Computed values

According to optPBE-vdW, Ni₂W₂Si₃Ge in P4mm has a formation energy of 0.08 eV/atom.
At the AM05 level, KYIn₂I₆ in R3 (remark: doubtful: it includes the strain energy of another functional's geometry) shows a formation energy of -1.09 eV/atom.
At the BEEF-vdW level, ScTaZr₆ in P6̄m2 shows a formation energy of 0.05 eV/atom.
At the RPA@r2SCAN level, VSi in P213 shows a formation energy of -0.42 eV/atom.
According to r2SCAN meta-GGA, Ti₅MoCo₄ in P4/mmm has a formation energy of -0.25 eV/atom.
At the TM level, BaSrY2O5 in P-1 (P-1 order with 100% unlike pairs) (remark: doubtful: it includes the strain energy of another functional's geometry) shows a formation energy of -3.23 eV/atom.
At the PET-MAD-S 1.6 (machine-learned potential) level, Ga₄SnSb₂Te in Fmm2 (Fmm2-type ordering) shows a formation energy of -0.19 eV/atom.
According to r2SCAN meta-GGA, Cs₂WBr₄I₂ in I4/mmm has a formation energy of -1.23 eV/atom.
According to DFT-LDA, HfSnS₄ in C2/m (remark: doubtful: it includes the strain energy of another functional's geometry) has a formation energy of -1.04 eV/atom.
At the BEEF-vdW level, Pt₅Ga₃ in Pbam shows a formation energy of -0.54 eV/atom.
At the HSE06 hybrid DFT level, YZnIn in C2/m (remark: doubtful: it includes the strain energy of another functional's geometry) shows a formation energy of -0.52 eV/atom.
At the r2SCAN+D3(BJ) level, Ag₃YGa₂Se₆ in I4̄ (remark: doubtful: it includes the strain energy of another functional's geometry) shows a formation energy of -0.73 eV/atom.
At the r2SCAN meta-GGA level, Al₂Co₃ in R3̄m shows a formation energy of -0.35 eV/atom.
At the DFT-LDA level, Ge₆SnSSe₆ in R3m (remark: doubtful: it includes the strain energy of another functional's geometry) shows a formation energy of -0.25 eV/atom.
According to PET-OMAD-S (machine-learned potential), CsNaBr₂ in P4/nmm has a formation energy of -1.74 eV/atom.
According to r2SCAN meta-GGA, HoAs2O4I in P4/mmm has a formation energy of -1.82 eV/atom.